Task: estimate the GGA-PBE result for YbReMnSb2 in P3m1 (+0.75% uniaxial strain along [0001]).
Answer: strain averaged over the two transverse directions -0.337 %

Task: estimate the LDA result for trigonal MoP3TaW in P3m1, #156 (ε_[0001] = +1.5%, uniaxial).
Answer: strain averaged over the two transverse directions -0.542 %

Q: What does GGA-PBEsol give for rhombohedral CdHg4InSr2 in R-3m, #166 (ε_[1-100] = -0.8%, uniaxial)?
A: The strain averaged over the two transverse directions is 0.299 %.

Q: What does GGA-PBE give for rhombohedral AsClMg2 in R3m, #160 (ε_[0001] = +1.5%, uniaxial)?
A: The strain averaged over the two transverse directions is -0.199 %.

Q: What does rVV10 give for trigonal GeS7Sb3Sc in P3m1, #156 (ε_[0001] = -1%, uniaxial)?
A: The strain averaged over the two transverse directions is 0.170 %.

Task: estimate the GGA-PBEsol result for GeSi2 in P3m1 (-1% uniaxial strain along [0001]).
Answer: strain averaged over the two transverse directions 0.181 %

Q: What does GGA-PBEsol give for tetragonal AlTa in P4/mmm, #123 (ε_[001] = -1%, uniaxial)?
A: The strain averaged over the two transverse directions is 0.291 %.

Task: estimate the GGA-PBEsol result for alpha-BeO (ε_[11-20] = +3%, uniaxial).
Answer: strain averaged over the two transverse directions -0.617 %

Q: What does GGA-PBEsol give for rhombohedral Cl6LiNb in R-3, #148 (ε_[0001] = -2.4%, uniaxial)?
A: The strain averaged over the two transverse directions is 0.820 %.

Q: What does r²SCAN give for tetragonal GaIn2PSb2 in I-4m2, #119 (ε_[001] = +2%, uniaxial)?
A: The strain averaged over the two transverse directions is -0.622 %.

Task: estimate the GGA-PBEsol result for tetragonal ordered Hf0.75Zr0.25O2 in P-42m, #111 (ε_[001] = +1%, uniaxial).
Answer: strain averaged over the two transverse directions -0.107 %

Task: estimate the GGA-PBEsol result for hexagonal NiPt in P-6m2, #187 (ε_[0001] = +2.4%, uniaxial).
Answer: strain averaged over the two transverse directions -0.676 %

Task: estimate the GGA-PBE result for hexagonal BiN4Sc2Ta in P-6m2, #187 (ε_[1-100] = +1.5%, uniaxial).
Answer: strain averaged over the two transverse directions -0.370 %

Task: estimate the GGA-PBE result for tetragonal ordered HfSn0.5Si0.5O4 in I-4m2, #119 (ε_[110] = +1.2%, uniaxial).
Answer: strain averaged over the two transverse directions -0.438 %

Task: estimate the GGA-PBE result for trigonal Al3AsSb2 in P3m1, #156 (ε_[11-20] = +3%, uniaxial).
Answer: strain averaged over the two transverse directions -0.724 %

Q: What does GGA-PBEsol give for rhombohedral AsIMg2 in R3m, #160 (ε_[11-20] = +1.5%, uniaxial)?
A: The strain averaged over the two transverse directions is -0.548 %.

Q: What does GGA-PBEsol give for hexagonal Co9Mg5P7 in P-6, #174 (ε_[0001] = -2%, uniaxial)?
A: The strain averaged over the two transverse directions is 0.652 %.

Q: What does GGA-PBEsol give for rhombohedral ordered Hg0.5Zn0.5S0.5Se0.5 in R3m, #160 (ε_[0001] = -2.4%, uniaxial)?
A: The strain averaged over the two transverse directions is 0.868 %.

Q: What does PBE+D3(BJ) give for rhombohedral CdS2Sn in R3m, #160 (ε_[1-100] = +0.75%, uniaxial)?
A: The strain averaged over the two transverse directions is -0.269 %.

Task: estimate the GGA-PBE result for rhombohedral Al2LaO6Y in R32, #155 (ε_[0001] = +1%, uniaxial).
Answer: strain averaged over the two transverse directions -0.173 %

Task: estimate the GGA-PBE result for wurtzite ClCu (ε_[1-100] = +1%, uniaxial).
Answer: strain averaged over the two transverse directions -0.392 %

Task: estimate the PBE+D3(BJ) result for trigonal ordered W0.5Mo0.5S0.5Se1.5 in P3m1, #156 (ε_[11-20] = +1.6%, uniaxial).
Answer: strain averaged over the two transverse directions -0.288 %

Q: What does GGA-PBEsol give for trigonal CGeSi14 in P3m1, #156 (ε_[11-20] = +0.8%, uniaxial)?
A: The strain averaged over the two transverse directions is -0.190 %.

Q: What does GGA-PBE give for wurtzite ZnO in P63mc (-1% uniaxial strain along [11-20])?
A: The strain averaged over the two transverse directions is 0.350 %.